Relaxed structures from a DFT study of P substituting for Cu at the coincidence interface of Al-terminated θ-CuAl2(001) with Ti(0001)

They can include metastable forms and reference structures, such as a clean host or a free molecule. Learned potentials proposed many of the starting structures, and made any amorphous part.

A periodic cell (Al60Cu29PTi60), relaxed in r2SCAN with the first 33 atoms held:
150
Lattice="6.0007 6.0007 0 -12.0015 6.0007 0 -1.7239 -0.3663 21.6312" pbc="T T T"
Cu -4.832 5.656 0.276
Al -7.832 8.625 0.277
Al -4.163 10.399 0.41
Al -1.536 2.36 0.466
Ti 0.922 6.165 18.392
Ti -7.492 8.605 18.368
Ti -3.84 4.972 18.502
Ti -0.301 1.353 18.566
Ti -6.139 2.636 18.611
Ti 3.599 5.186 18.623
Ti -8.747 3.722 18.656
Ti -0.957 4.064 18.813
Ti -9.323 6.45 18.86
Ti -4.796 7.582 18.874
Ti 1.766 3.114 19.14
Ti -6.548 5.341 19.232
Ti -2.065 6.854 19.246
Ti -3.009 1.9 19.301
Ti -5.499 10.45 19.293
Cu -2.578 4.207 20.701
Cu 0.561 7.338 20.675
Cu -8.02 9.751 20.707
Al -4.906 3.702 20.839
Cu -11.01 6.674 20.825
Al 1.985 5.353 20.946
Al -6.831 7.6 20.859
Al -1.377 0.163 21.082
Al -0.518 2.738 21.098
Al -9.131 5.097 21.092
Al -7.426 2.849 21.201
Al -4.099 6.186 21.247
Cu -3.94 8.69 21.194
Al -0.828 5.589 21.53
Cu -3.81 7.787 1.288
Cu -6.87 10.841 1.308
Cu -0.98 4.799 1.392
Cu 2.072 7.709 1.388
Cu -10.01 7.77 1.397
Cu -6.723 4.495 1.476
Al -7.887 6.664 2.365
Al -5.965 8.668 2.422
Al 0.062 2.759 2.646
Al -2.972 3.765 2.586
Al 3.037 3.808 2.584
Al 1.091 5.713 2.646
Al 4.139 6.747 2.641
Al -1.938 6.769 2.576
Al -2.84 9.723 2.59
Al -10.819 5.688 2.657
Al -4.885 5.735 2.716
Al 0.058 8.579 2.702
Cu -3.966 7.786 3.728
Cu -6.877 10.703 3.73
Cu -3.881 1.736 3.793
Cu -6.928 4.761 3.826
Cu -0.944 4.757 3.785
Cu -9.899 7.736 3.786
Al 3.055 5.65 4.94
Al -3.029 5.718 4.917
Al -1.887 8.679 4.942
Al -4.883 9.788 4.931
Al 0.036 0.766 4.968
Al -1.84 2.698 4.975
Al -4.873 3.786 4.988
Al 1.132 3.823 4.985
Al -8.964 5.721 4.968
Al -6.026 6.833 4.989
Al 0.046 6.824 4.973
Al -7.895 8.718 4.98
Cu -3.989 7.758 6.139
Cu -3.886 1.742 6.177
Cu -6.925 4.73 6.205
Cu -0.954 4.809 6.16
Cu -9.977 7.753 6.2
Cu -6.863 10.72 6.187
Al -3.058 9.853 7.116
Al -1.827 0.697 7.203
Al -1.931 6.919 7.153
Al -0.027 2.794 7.312
Al -3.04 3.905 7.268
Al 1.223 5.647 7.271
Al -7.948 6.795 7.338
Al -5.882 2.715 7.373
Al 3.174 3.75 7.369
Al -4.99 5.777 7.376
Al -6.01 8.749 7.43
Al -11.009 5.742 7.474
Cu -3.633 1.726 8.563
Cu -1.014 5.101 8.551
Cu -4.003 7.825 8.617
Cu -10.081 7.864 8.63
Cu -7.045 4.644 8.661
Al -0.769 1.337 9.598
Al -1.41 7.913 9.614
Al 3.2 5.263 9.694
Al -3.312 9.777 9.749
Al -2.27 3.444 9.835
Al -3.456 5.756 9.751
Al 0.743 6.408 9.818
Al -5.987 6.763 9.815
Al -7.992 8.728 9.761
Al -5.029 3.308 9.947
Al 0.583 3.708 9.855
Al -8.63 6.196 9.904
P -11.101 5.529 10.068
Ti -3.222 1.377 11.343
Ti -5.671 9.217 11.313
Ti -1.35 5.55 11.399
Ti -10.358 7.779 11.444
Ti -7.078 4.378 11.465
Ti -3.101 8.02 11.683
Ti -12.774 5.909 11.813
Ti 1.425 5.033 12.024
Ti -7.487 7.259 12.038
Ti -3.548 4.017 12.105
Ti 0.012 7.655 12.135
Ti -0.928 2.683 12.156
Ti -9.696 4.953 12.155
Ti -8.292 9.688 12.335
Ti -4.949 6.141 12.367
Ti -5.639 3.423 14.044
Ti -9.386 6.921 14.041
Ti -2.104 6.992 14.006
Ti -4.604 8.165 14.04
Ti -5.755 10.595 14.038
Ti -3.18 2.241 14.073
Ti 1.514 3.378 14.083
Ti -0.965 4.56 14.059
Ti 3.77 5.738 14.075
Ti -6.91 5.734 14.187
Ti -8.384 3.583 14.261
Ti -0.035 1.235 14.482
Ti 1.118 6.115 14.463
Ti -7.2 8.367 14.603
Ti -3.604 4.909 14.691
Ti -0.311 7.57 16.066
Ti -9.86 5.081 16.192
Ti -8.684 9.944 16.17
Ti -1.468 2.76 16.332
Ti -5.104 6.379 16.339
Ti -3.031 0.621 16.527
Ti -6.674 4.173 16.579
Ti 0.72 4.227 16.622
Ti -1.751 5.427 16.649
Ti -10.218 7.728 16.615
Ti -5.398 9.02 16.624
Ti -4.164 3.019 16.683
Ti -12.513 5.427 16.669
Ti -7.733 6.586 16.671
Ti -2.927 7.889 16.691

A periodic cell (Al60Cu29PTi60), relaxed in r2SCAN with the first 33 atoms held:
150
Lattice="6.0007 6.0007 0 -12.0015 6.0007 0 -1.7239 -0.3663 21.6312" pbc="T T T"
Cu -4.832 5.656 0.276
Al -7.832 8.625 0.277
Al -4.163 10.399 0.41
Al -1.536 2.36 0.466
Ti 0.922 6.165 18.392
Ti -7.492 8.605 18.368
Ti -3.84 4.972 18.502
Ti -0.301 1.353 18.566
Ti -6.139 2.636 18.611
Ti 3.599 5.186 18.623
Ti -8.747 3.722 18.656
Ti -0.957 4.064 18.813
Ti -9.323 6.45 18.86
Ti -4.796 7.582 18.874
Ti 1.766 3.114 19.14
Ti -6.548 5.341 19.232
Ti -2.065 6.854 19.246
Ti -3.009 1.9 19.301
Ti -5.499 10.45 19.293
Cu -2.578 4.207 20.701
Cu 0.561 7.338 20.675
Cu -8.02 9.751 20.707
Al -4.906 3.702 20.839
Cu -11.01 6.674 20.825
Al 1.985 5.353 20.946
Al -6.831 7.6 20.859
Al -1.377 0.163 21.082
Al -0.518 2.738 21.098
Al -9.131 5.097 21.092
Al -7.426 2.849 21.201
Al -4.099 6.186 21.247
Cu -3.94 8.69 21.194
Al -0.828 5.589 21.53
Cu -3.829 7.803 1.307
Cu -6.895 10.859 1.286
Cu -1.037 4.833 1.385
Cu -10.033 7.774 1.382
Cu 2.025 7.758 1.382
Cu -6.74 4.516 1.49
Al -7.906 6.684 2.374
Al -5.988 8.688 2.426
Al 2.99 3.826 2.547
Al 0.032 2.783 2.628
Al -3.021 3.801 2.581
Al -10.848 5.696 2.641
Al 1.044 5.742 2.641
Al -1.966 6.8 2.602
Al 4.095 6.771 2.619
Al -2.853 9.74 2.604
Al -4.919 5.784 2.729
Al 0.017 8.605 2.725
Cu -6.927 10.715 3.687
Cu -3.919 1.759 3.791
Cu -0.98 4.78 3.777
Cu -9.919 7.748 3.757
Cu -3.985 7.828 3.77
Cu -6.951 4.775 3.853
Al -0.009 0.796 4.894
Al -1.877 2.728 4.949
Al 2.994 5.659 4.907
Al -3.054 5.763 4.943
Al -7.909 8.704 4.936
Al -4.924 9.812 4.938
Al -4.887 3.821 5.002
Al 1.085 3.828 4.961
Al -8.984 5.721 4.97
Al -6.018 6.843 5.029
Al -0.002 6.844 4.987
Al -1.929 8.723 5.015
Cu -6.959 10.719 6.106
Cu -3.912 1.75 6.17
Cu -6.948 4.729 6.245
Cu -0.98 4.812 6.158
Cu -9.984 7.768 6.152
Cu -3.994 7.842 6.226
Al -1.833 0.747 7.132
Al -10.893 5.664 7.128
Al -1.975 6.908 7.201
Al -0.016 2.776 7.292
Al 3.073 3.701 7.349
Al -3.061 3.911 7.267
Al 1.188 5.648 7.267
Al -7.918 6.776 7.327
Al -5.886 2.69 7.373
Al -4.956 5.866 7.386
Al -5.971 8.71 7.436
Al -2.971 9.727 7.473
Cu -1.027 5.077 8.545
Cu -3.634 1.707 8.564
Cu -10.059 7.653 8.618
Cu -6.888 10.718 8.61
Cu -6.831 4.616 8.672
Al -0.831 1.297 9.549
Al -1.373 7.95 9.631
Al 3.047 5.226 9.744
Al -3.432 5.895 9.678
Al -2.297 3.445 9.832
Al 0.591 3.666 9.806
Al -10.968 5.435 9.801
Al 0.72 6.399 9.825
Al -5.95 6.698 9.802
Al -7.912 8.681 9.751
Al -8.517 6.067 9.882
Al -5.006 3.283 9.979
P -3.232 9.618 10.028
Ti -5.563 9.082 11.346
Ti -3.252 1.373 11.379
Ti -1.379 5.551 11.36
Ti -10.309 7.74 11.391
Ti -7.024 4.356 11.486
Ti -12.776 5.791 11.73
Ti -2.891 8.014 11.794
Ti 1.401 4.957 12.005
Ti -7.452 7.205 12.028
Ti -0.907 2.615 12.114
Ti -3.521 3.998 12.122
Ti -9.659 4.979 12.161
Ti 0.016 7.609 12.153
Ti -4.866 6.163 12.303
Ti -8.286 9.61 12.364
Ti -5.623 3.399 14.041
Ti -0.95 4.517 14.028
Ti 3.798 5.719 14.046
Ti -4.571 8.134 14.043
Ti -5.731 10.57 14.013
Ti -3.161 2.234 14.096
Ti 1.518 3.343 14.087
Ti -9.345 6.914 14.056
Ti -2.069 6.955 14.068
Ti -6.845 5.724 14.181
Ti -8.357 3.582 14.261
Ti -0.012 1.197 14.449
Ti 1.149 6.073 14.454
Ti -7.164 8.348 14.601
Ti -3.592 4.896 14.71
Ti -0.277 7.555 16.074
Ti -8.672 9.932 16.149
Ti -9.85 5.07 16.182
Ti -1.44 2.739 16.324
Ti -5.081 6.371 16.359
Ti -3.015 0.604 16.516
Ti -6.656 4.162 16.573
Ti 0.734 4.215 16.623
Ti -1.734 5.413 16.648
Ti -10.209 7.715 16.616
Ti -5.386 9.01 16.622
Ti -4.14 3.006 16.697
Ti -12.503 5.417 16.66
Ti -7.721 6.575 16.671
Ti -2.904 7.883 16.701

A periodic cell (Al60Cu29PTi60), relaxed in r2SCAN with the first 33 atoms held:
150
Lattice="6.0007 6.0007 0 -12.0015 6.0007 0 -1.7239 -0.3663 21.6312" pbc="T T T"
Cu -4.832 5.656 0.276
Al -7.832 8.625 0.277
Al -4.163 10.399 0.41
Al -1.536 2.36 0.466
Ti 0.922 6.165 18.392
Ti -7.492 8.605 18.368
Ti -3.84 4.972 18.502
Ti -0.301 1.353 18.566
Ti -6.139 2.636 18.611
Ti 3.599 5.186 18.623
Ti -8.747 3.722 18.656
Ti -0.957 4.064 18.813
Ti -9.323 6.45 18.86
Ti -4.796 7.582 18.874
Ti 1.766 3.114 19.14
Ti -6.548 5.341 19.232
Ti -2.065 6.854 19.246
Ti -3.009 1.9 19.301
Ti -5.499 10.45 19.293
Cu -2.578 4.207 20.701
Cu 0.561 7.338 20.675
Cu -8.02 9.751 20.707
Al -4.906 3.702 20.839
Cu -11.01 6.674 20.825
Al 1.985 5.353 20.946
Al -6.831 7.6 20.859
Al -1.377 0.163 21.082
Al -0.518 2.738 21.098
Al -9.131 5.097 21.092
Al -7.426 2.849 21.201
Al -4.099 6.186 21.247
Cu -3.94 8.69 21.194
Al -0.828 5.589 21.53
Cu -3.808 7.781 1.295
Cu -6.856 10.835 1.316
Cu -0.961 4.789 1.397
Cu 2.105 7.67 1.396
Cu -10.001 7.767 1.398
Cu -6.71 4.486 1.473
Al -7.873 6.653 2.364
Al -5.958 8.665 2.436
Al -2.942 3.737 2.599
Al 3.066 3.799 2.599
Al -1.922 6.764 2.578
Al -2.827 9.719 2.585
Al 0.079 2.752 2.654
Al -10.803 5.683 2.666
Al -4.858 5.717 2.716
Al 1.106 5.694 2.653
Al 4.165 6.735 2.661
Al 0.08 8.562 2.691
Cu -3.953 7.786 3.737
Cu -6.904 4.744 3.819
Cu -0.926 4.749 3.794
Cu -9.874 7.73 3.786
Cu 2.139 7.715 3.806
Cu -6.851 10.697 3.756
Al -3.01 5.704 4.921
Al -1.857 8.667 4.93
Al 0.077 0.769 4.984
Al -1.81 2.688 4.983
Al -4.854 3.774 4.985
Al 1.143 3.799 5
Al 3.071 5.624 4.967
Al -8.916 5.737 4.978
Al -6.004 6.821 4.984
Al 0.066 6.798 4.981
Al -7.866 8.71 4.995
Al -4.849 9.798 4.959
Cu -3.971 7.754 6.145
Cu -3.872 1.722 6.184
Cu -6.892 4.727 6.202
Cu -0.936 4.775 6.181
Cu -9.931 7.757 6.223
Cu -6.83 10.723 6.222
Al -1.905 6.922 7.131
Al -2.987 9.817 7.126
Al -1.78 0.75 7.182
Al -3.035 3.885 7.263
Al 1.21 5.625 7.296
Al -7.901 6.815 7.345
Al -5.862 2.706 7.373
Al 0.101 2.774 7.373
Al 3.131 3.709 7.356
Al -10.815 5.799 7.422
Al -4.978 5.788 7.378
Al -5.963 8.729 7.483
Cu -3.636 1.694 8.572
Cu -1.081 5.116 8.56
Cu -3.957 7.824 8.632
Cu -7.009 4.63 8.666
Cu -6.79 10.784 8.77
Al -0.862 1.365 9.585
Al -1.449 7.91 9.612
Al 2.991 5.205 9.718
Al -7.965 8.699 9.719
Al -3.282 9.798 9.747
Al -3.496 5.752 9.771
Al 0.666 6.427 9.827
Al -5.974 6.746 9.818
Al -2.35 3.455 9.852
Al 0.458 3.727 9.881
Al -8.627 6.216 9.873
Al -5.065 3.275 9.952
P -11.024 5.641 10.067
Ti -5.675 9.254 11.197
Ti -3.301 1.377 11.368
Ti -1.416 5.548 11.421
Ti -7.078 4.412 11.466
Ti -10.416 7.807 11.511
Ti -3.137 8.035 11.678
Ti -12.819 5.887 11.758
Ti 1.367 5.011 12.017
Ti -7.485 7.283 12.012
Ti -3.606 4.017 12.109
Ti -9.703 4.941 12.149
Ti -0.036 7.643 12.148
Ti -1.003 2.654 12.157
Ti -8.309 9.687 12.33
Ti -4.956 6.156 12.381
Ti -5.654 3.426 14.048
Ti -9.372 6.91 14.042
Ti -2.125 6.997 14.011
Ti -4.618 8.184 14.03
Ti -5.772 10.596 14.004
Ti -3.206 2.24 14.093
Ti 1.52 3.361 14.078
Ti -0.967 4.556 14.058
Ti 3.772 5.745 14.064
Ti -6.912 5.742 14.184
Ti -8.393 3.589 14.275
Ti -0.022 1.227 14.442
Ti 1.119 6.1 14.454
Ti -7.205 8.368 14.598
Ti -3.603 4.904 14.694
Ti -0.313 7.569 16.062
Ti -9.872 5.083 16.191
Ti -8.689 9.944 16.168
Ti -1.465 2.753 16.314
Ti -5.105 6.385 16.332
Ti -3.035 0.617 16.525
Ti -6.676 4.175 16.582
Ti 0.716 4.224 16.621
Ti -1.751 5.423 16.649
Ti -10.221 7.725 16.613
Ti -5.401 9.023 16.622
Ti -4.164 3.017 16.689
Ti -12.519 5.431 16.654
Ti -7.737 6.587 16.669
Ti -2.927 7.888 16.692

A periodic cell (Al60Cu29PTi60), relaxed in r2SCAN with the first 33 atoms held:
150
Lattice="6.0007 6.0007 0 -12.0015 6.0007 0 -1.7239 -0.3663 21.6312" pbc="T T T"
Cu -4.832 5.656 0.276
Al -7.832 8.625 0.277
Al -4.163 10.399 0.41
Al -1.536 2.36 0.466
Ti 0.922 6.165 18.392
Ti -7.492 8.605 18.368
Ti -3.84 4.972 18.502
Ti -0.301 1.353 18.566
Ti -6.139 2.636 18.611
Ti 3.599 5.186 18.623
Ti -8.747 3.722 18.656
Ti -0.957 4.064 18.813
Ti -9.323 6.45 18.86
Ti -4.796 7.582 18.874
Ti 1.766 3.114 19.14
Ti -6.548 5.341 19.232
Ti -2.065 6.854 19.246
Ti -3.009 1.9 19.301
Ti -5.499 10.45 19.293
Cu -2.578 4.207 20.701
Cu 0.561 7.338 20.675
Cu -8.02 9.751 20.707
Al -4.906 3.702 20.839
Cu -11.01 6.674 20.825
Al 1.985 5.353 20.946
Al -6.831 7.6 20.859
Al -1.377 0.163 21.082
Al -0.518 2.738 21.098
Al -9.131 5.097 21.092
Al -7.426 2.849 21.201
Al -4.099 6.186 21.247
Cu -3.94 8.69 21.194
Al -0.828 5.589 21.53
Cu -3.823 7.833 1.286
Cu -6.873 10.871 1.292
Cu -1.016 4.838 1.376
Cu -10.025 7.796 1.387
Cu 2.005 7.801 1.374
Cu -6.715 4.533 1.486
Al -7.902 6.697 2.363
Al -5.988 8.711 2.429
Al 3.011 3.865 2.543
Al 0.022 2.78 2.632
Al -3.033 3.844 2.559
Al 1.061 5.765 2.634
Al -1.969 6.81 2.563
Al 4.084 6.774 2.6
Al -2.81 9.767 2.582
Al -10.814 5.72 2.657
Al -4.923 5.836 2.708
Al 0.005 8.628 2.738
Cu -3.963 7.879 3.725
Cu -6.895 10.757 3.702
Cu -3.911 1.793 3.769
Cu -0.982 4.801 3.756
Cu -9.915 7.794 3.758
Cu -6.936 4.83 3.855
Al 0.013 0.842 4.929
Al -1.889 2.749 4.941
Al 1.093 3.875 4.942
Al 3.018 5.71 4.908
Al -3.068 5.773 4.891
Al -7.898 8.762 4.923
Al -4.864 9.903 4.939
Al -4.907 3.848 5.003
Al -8.945 5.804 5.005
Al -6.017 6.901 4.988
Al -0.001 6.876 4.958
Al -1.885 8.817 5.009
Cu -3.939 1.776 6.148
Cu -1.001 4.835 6.126
Cu -3.951 7.891 6.108
Cu -6.912 10.789 6.12
Cu -9.968 7.835 6.157
Cu -6.918 4.838 6.309
Al -1.907 6.954 7.073
Al -1.847 0.786 7.173
Al 1.146 5.666 7.237
Al -0.079 2.836 7.255
Al 3.122 3.782 7.311
Al -3.099 3.91 7.255
Al -4.944 5.916 7.314
Al -5.947 8.808 7.324
Al -5.927 2.791 7.377
Al -10.956 5.843 7.382
Al -7.915 6.886 7.382
Al -2.929 9.961 7.41
Cu -3.727 1.62 8.523
Cu -1.128 5.086 8.529
Cu -3.775 7.925 8.538
Cu -10.121 7.944 8.591
Cu -6.9 10.784 8.651
Al -0.485 1.176 9.503
Al -3.53 5.692 9.644
Al -9.097 5.914 9.641
Al -1.519 7.756 9.593
Al 2.966 5.143 9.722
Al -4.795 9.964 9.694
Al -2.324 3.264 9.794
Al 0.444 3.641 9.829
Al 0.633 6.26 9.833
Al -5.734 7.365 9.773
Al -8.01 8.659 9.809
Al -5.138 2.907 9.971
P -5.842 5.135 10.459
Ti -3.294 1.225 11.413
Ti -1.543 5.427 11.389
Ti -10.324 7.771 11.444
Ti -3.383 8.115 11.474
Ti -6.766 11.601 11.577
Ti -7.673 6.741 11.749
Ti -7.275 3.804 11.761
Ti -3.772 3.942 12.019
Ti 1.269 4.868 12.007
Ti -6.019 8.945 11.966
Ti -0.954 2.481 12.066
Ti -9.775 4.853 12.149
Ti 0.05 7.435 12.209
Ti -4.872 6.268 12.435
Ti -8.47 9.531 12.426
Ti -2.11 7.018 13.909
Ti -0.964 4.528 13.981
Ti 3.801 5.716 13.996
Ti -9.381 6.846 14.038
Ti -3.16 2.228 14.093
Ti 1.465 3.276 14.135
Ti -5.64 3.364 14.096
Ti -5.738 10.595 14.108
Ti -6.865 5.728 14.171
Ti -4.509 8.178 14.223
Ti -8.366 3.626 14.348
Ti -0.047 1.171 14.436
Ti 1.192 6.023 14.458
Ti -7.166 8.328 14.55
Ti -3.567 4.873 14.655
Ti -0.294 7.529 16.055
Ti -8.677 9.928 16.116
Ti -1.441 2.751 16.301
Ti -9.862 5.063 16.255
Ti -5.091 6.353 16.33
Ti -3.009 0.603 16.51
Ti -6.653 4.161 16.602
Ti 0.734 4.21 16.642
Ti -1.74 5.406 16.621
Ti -10.221 7.712 16.62
Ti -4.141 2.999 16.699
Ti -12.516 5.421 16.68
Ti -7.721 6.586 16.654
Ti -2.909 7.871 16.713
Ti -5.403 9.004 16.681

A periodic cell (Al60Cu29PTi60), relaxed in r2SCAN with the first 33 atoms held:
150
Lattice="6.0007 6.0007 0 -12.0015 6.0007 0 -1.7239 -0.3663 21.6312" pbc="T T T"
Cu -4.832 5.656 0.276
Al -7.832 8.625 0.277
Al -4.163 10.399 0.41
Al -1.536 2.36 0.466
Ti 0.922 6.165 18.392
Ti -7.492 8.605 18.368
Ti -3.84 4.972 18.502
Ti -0.301 1.353 18.566
Ti -6.139 2.636 18.611
Ti 3.599 5.186 18.623
Ti -8.747 3.722 18.656
Ti -0.957 4.064 18.813
Ti -9.323 6.45 18.86
Ti -4.796 7.582 18.874
Ti 1.766 3.114 19.14
Ti -6.548 5.341 19.232
Ti -2.065 6.854 19.246
Ti -3.009 1.9 19.301
Ti -5.499 10.45 19.293
Cu -2.578 4.207 20.701
Cu 0.561 7.338 20.675
Cu -8.02 9.751 20.707
Al -4.906 3.702 20.839
Cu -11.01 6.674 20.825
Al 1.985 5.353 20.946
Al -6.831 7.6 20.859
Al -1.377 0.163 21.082
Al -0.518 2.738 21.098
Al -9.131 5.097 21.092
Al -7.426 2.849 21.201
Al -4.099 6.186 21.247
Cu -3.94 8.69 21.194
Al -0.828 5.589 21.53
Cu -3.798 7.785 1.319
Cu -6.834 10.819 1.305
Cu -0.935 4.784 1.403
Cu 2.088 7.716 1.38
Cu -9.987 7.768 1.398
Cu -6.709 4.503 1.483
Al -7.849 6.657 2.385
Al -5.939 8.647 2.463
Al -2.94 3.776 2.602
Al 3.083 3.794 2.582
Al 4.16 6.718 2.605
Al -1.908 6.758 2.594
Al -2.801 9.719 2.607
Al 0.078 2.73 2.656
Al -10.785 5.68 2.664
Al -4.838 5.745 2.719
Al 1.126 5.698 2.65
Al 0.074 8.576 2.699
Cu -6.83 10.692 3.729
Cu -3.852 1.724 3.763
Cu -6.87 4.746 3.849
Cu -0.902 4.747 3.81
Cu -9.844 7.71 3.775
Cu -3.901 7.793 3.783
Al 3.11 5.632 4.89
Al -7.821 8.681 4.939
Al 0.093 0.737 4.954
Al -1.795 2.675 4.952
Al -4.818 3.773 4.96
Al 1.192 3.796 4.968
Al -8.876 5.679 5.004
Al -2.962 5.727 4.964
Al -5.93 6.814 5
Al 0.065 6.804 4.987
Al -1.838 8.713 5.02
Al -4.823 9.793 4.982
Cu -3.829 1.704 6.123
Cu -0.897 4.751 6.219
Cu -9.844 7.692 6.167
Cu -3.881 7.811 6.217
Cu -6.847 10.687 6.168
Cu -6.819 4.716 6.257
Al -1.771 0.711 7.18
Al 0.115 2.631 7.218
Al -3.082 3.791 7.24
Al 1.375 5.628 7.218
Al -4.844 5.824 7.319
Al -1.865 6.902 7.282
Al -5.818 2.618 7.373
Al 3.176 3.672 7.376
Al -10.811 5.659 7.409
Al -7.79 6.776 7.378
Al -5.882 8.718 7.441
Al -2.804 9.78 7.505
Cu -3.628 1.632 8.528
P -0.88 4.888 8.515
Cu -9.951 7.699 8.603
Cu -6.628 4.667 8.742
Cu -3.787 7.733 8.742
Cu -6.826 10.74 8.7
Al -0.483 1.193 9.487
Al -1.468 8.364 9.626
Al 3.053 5.335 9.704
Al -8.741 5.728 9.724
Al 0.643 6.465 9.74
Al -4.689 9.943 9.708
Al -2.263 3.263 9.806
Al 0.852 3.588 9.768
Al -3.954 5.479 9.828
Al -8.035 8.721 9.834
Al -6.038 6.961 9.855
Al -4.961 3.068 10.041
Ti -1.548 5.636 11.071
Ti -10.358 7.509 11.359
Ti -3.256 1.28 11.523
Ti -6.866 4.415 11.517
Ti -3.314 8.066 11.504
Ti -6.641 11.632 11.605
Ti -6.014 8.956 11.894
Ti -0.809 2.602 12.007
Ti 1.12 5.02 11.959
Ti -7.838 6.991 11.954
Ti -3.473 3.992 12.113
Ti -0.05 7.58 12.107
Ti -9.734 4.809 12.158
Ti -4.912 6.178 12.45
Ti -8.599 9.63 12.358
Ti -1.009 4.583 13.925
Ti -2.142 6.981 13.863
Ti -5.613 3.443 14.003
Ti 3.777 5.713 13.984
Ti -3.144 2.275 14.143
Ti 1.381 3.324 14.124
Ti -9.506 6.857 14.051
Ti -5.745 10.603 14.089
Ti -8.335 3.606 14.242
Ti -6.91 5.779 14.184
Ti -4.537 8.163 14.161
Ti -0.141 1.218 14.44
Ti 1.184 6.073 14.434
Ti -7.245 8.386 14.512
Ti -3.594 4.904 14.737
Ti -0.324 7.581 16.006
Ti -8.714 9.946 16.114
Ti -9.851 5.042 16.235
Ti -1.471 2.774 16.36
Ti -5.127 6.362 16.361
Ti -3.027 0.614 16.508
Ti -6.682 4.174 16.573
Ti 0.713 4.234 16.625
Ti -1.737 5.441 16.639
Ti -7.751 6.611 16.646
Ti -10.257 7.716 16.615
Ti -5.43 9.004 16.647
Ti -4.173 3.007 16.705
Ti -12.52 5.423 16.667
Ti -2.93 7.885 16.683

A periodic cell (Al60Cu29PTi60), relaxed in r2SCAN with the first 33 atoms held:
150
Lattice="6.0007 6.0007 0 -12.0015 6.0007 0 -1.7239 -0.3663 21.6312" pbc="T T T"
Cu -4.832 5.656 0.276
Al -7.832 8.625 0.277
Al -4.163 10.399 0.41
Al -1.536 2.36 0.466
Ti 0.922 6.165 18.392
Ti -7.492 8.605 18.368
Ti -3.84 4.972 18.502
Ti -0.301 1.353 18.566
Ti -6.139 2.636 18.611
Ti 3.599 5.186 18.623
Ti -8.747 3.722 18.656
Ti -0.957 4.064 18.813
Ti -9.323 6.45 18.86
Ti -4.796 7.582 18.874
Ti 1.766 3.114 19.14
Ti -6.548 5.341 19.232
Ti -2.065 6.854 19.246
Ti -3.009 1.9 19.301
Ti -5.499 10.45 19.293
Cu -2.578 4.207 20.701
Cu 0.561 7.338 20.675
Cu -8.02 9.751 20.707
Al -4.906 3.702 20.839
Cu -11.01 6.674 20.825
Al 1.985 5.353 20.946
Al -6.831 7.6 20.859
Al -1.377 0.163 21.082
Al -0.518 2.738 21.098
Al -9.131 5.097 21.092
Al -7.426 2.849 21.201
Al -4.099 6.186 21.247
Cu -3.94 8.69 21.194
Al -0.828 5.589 21.53
Cu -3.829 7.82 1.304
Cu -6.868 10.871 1.306
Cu -1.007 4.839 1.381
Cu -10.009 7.785 1.387
Cu 2.038 7.774 1.385
Cu -6.716 4.528 1.496
Al -7.893 6.701 2.386
Al 3.032 3.856 2.548
Al -5.979 8.708 2.458
Al 0.058 2.785 2.619
Al -3.012 3.815 2.584
Al -1.947 6.824 2.568
Al 4.11 6.792 2.639
Al -2.821 9.752 2.6
Al -10.809 5.713 2.665
Al -4.902 5.818 2.718
Al 1.088 5.764 2.652
Al 0.038 8.618 2.748
Cu -0.961 4.795 3.749
Cu -6.887 10.762 3.72
Cu -3.895 1.779 3.811
Cu -9.894 7.781 3.771
Cu -3.956 7.857 3.772
Cu -6.931 4.809 3.853
Al 0.052 0.829 4.943
Al 1.112 3.854 4.921
Al -3.034 5.793 4.896
Al -7.883 8.77 4.926
Al -1.86 2.733 4.961
Al -4.87 3.851 5.004
Al 3.039 5.707 4.955
Al -8.964 5.783 5.009
Al -6.006 6.888 5.005
Al 0.025 6.88 4.985
Al -1.911 8.766 5.019
Al -4.871 9.857 4.972
Cu -0.971 4.851 6.101
Cu -3.908 1.784 6.239
Cu -6.949 4.828 6.242
Cu -9.95 7.841 6.183
Cu -3.971 7.846 6.203
Cu -6.869 10.785 6.152
Al -1.76 0.791 7.224
Al -3.035 4.039 7.218
Al 1.143 5.566 7.222
Al -1.926 6.925 7.201
Al -5.976 2.787 7.317
Al -0.046 2.83 7.294
Al 3.17 3.792 7.317
Al -10.866 5.812 7.413
Al -4.979 5.869 7.4
Al -7.891 6.88 7.377
Al -5.953 8.797 7.424
Al -2.939 9.85 7.489
Cu -1.049 5.031 8.501
P -3.706 1.768 8.553
Cu -10 7.936 8.636
Cu -6.874 4.705 8.708
Cu -3.907 7.861 8.712
Cu -6.908 10.855 8.678
Al -0.31 1.171 9.543
Al -1.443 8.167 9.569
Al -3.4 5.674 9.67
Al -8.9 5.869 9.717
Al -4.776 10.02 9.7
Al -2.167 3.301 9.781
Al 2.913 4.872 9.808
Al 0.621 6.396 9.761
Al -7.776 8.61 9.774
Al 0.483 3.692 9.859
Al -5.915 6.7 9.91
Al -5.035 3.395 9.971
Ti -3.198 1.256 11.227
Ti -1.395 5.531 11.397
Ti -10.248 7.874 11.401
Ti -7.113 4.291 11.515
Ti -3.206 8.12 11.54
Ti -6.751 11.524 11.551
Ti -7.785 6.922 11.944
Ti -5.876 8.812 11.884
Ti 1.349 5.007 11.989
Ti -0.867 2.436 12.06
Ti -3.464 3.909 12.062
Ti 0.012 7.667 12.06
Ti -9.818 4.9 12.155
Ti -4.829 6.077 12.396
Ti -8.389 9.553 12.408
Ti -2.063 6.976 13.909
Ti -3.167 2.173 14.003
Ti -5.614 3.421 14.036
Ti -0.975 4.473 14.006
Ti 3.781 5.703 13.979
Ti 1.47 3.321 14.102
Ti -9.431 6.872 14.071
Ti -5.748 10.553 14.089
Ti -8.347 3.621 14.18
Ti -6.862 5.76 14.187
Ti -4.492 8.104 14.169
Ti 1.126 6.062 14.436
Ti -0.062 1.173 14.482
Ti -7.169 8.338 14.569
Ti -3.557 4.862 14.676
Ti -0.295 7.554 16.044
Ti -8.681 9.929 16.121
Ti -9.84 5.042 16.203
Ti -1.472 2.739 16.332
Ti -5.087 6.338 16.352
Ti -3.026 0.591 16.484
Ti -6.671 4.157 16.573
Ti 0.719 4.211 16.624
Ti -1.738 5.418 16.626
Ti -10.224 7.711 16.626
Ti -4.158 2.993 16.676
Ti -12.508 5.405 16.678
Ti -7.719 6.585 16.665
Ti -2.907 7.89 16.687
Ti -5.396 8.992 16.659
